First-principles data

compound & symmetry & functional & lattice constant a [Å] & observed \\
\hline
ScPd & Pm-3m & revPBE & 3.339 & a = 3.283 Å (CsCl type) \\